1. diamond cubic Si, Al-Cr pair (Al_Si–Crᵢ), charge +1, spin 2, about Cs symmetry, nucleus: Si with 4 Si at 2.33 to 2.36 Å, 4.86 Å from the atom with the most spin, mean of 2 alike: hybrid DFT (HSE06) (remark: the isotropic part lacks core polarization) isotropic hyperfine interaction with the ²⁹Si nucleus -5.08 MHz, anisotropic ²⁹Si hyperfine constant b (A∥ = a + 2b) -0.31 MHz